Simulation summary

- tetragonal Rh4PdGa3 (P4/mmm, tetragonal): r²SCAN resistivity–mean free path product along the worst axis 16.7 ×10⁻¹⁶ Ω m², spin polarization P of the electric current 5 %
- triclinic C10H9BrN4S (P-1, triclinic): r2SCAN+rVV10 NN H–N separation 1.03 Å, NN C–H separation 1.08 Å, NN C–N separation 1.28 Å, dNN(N–N) 1.36 Å, dNN(C–C) 1.38 Å, NN C–S separation 1.68 Å
- hexagonal LaInS2 (P63/mmc, hexagonal): r2SCAN+rVV10 sulfur 3p occupation number per atom 4.7, occupied S 3p band center relative to the valence band maximum -2.49 eV
- monocarboaluminate (Ca4Al2(CO3)(OH)12·5H2O): r2SCAN+rVV10 EFG Vzz (C) 3.00 ×10²¹ V/m², η of the EFG at C 0.14
- triclinic Ni4Cu7Zn (P-1, triclinic): r²SCAN ⟨q_Bader⟩(Ni) -0.07 e, ⟨q_Bader⟩(Cu) 0.00 e, ⟨q_Bader⟩(Zn) 0.29 e
- triclinic Zr13Fe2 (P-1, triclinic): r²SCAN 4d-projected local density of states at the Fermi level per eV per zirconium atom 0.97, 3d-projected local density of states at the Fermi level per eV per iron atom 0.63
- monoclinic RaSrHfZrO6 (P21/m, monoclinic): r²SCAN hafnium 5d occupation number per atom 1.8, occupied Hf 5d band center relative to the valence band maximum -2.72 eV, zirconium 4d occupation number per atom 1.8, occupied Zr 4d band center relative to the valence band maximum -2.74 eV, oxygen 2p occupation number per atom 5.1, occupied O 2p band center relative to the valence band maximum -1.68 eV
- tetragonal Nb2Ni2Sn (P42/mnm, tetragonal): r²SCAN ⟨q_Bader⟩(Nb) 0.98 e, ⟨q_Bader⟩(Ni) -0.85 e, ⟨q_Bader⟩(Sn) -0.26 e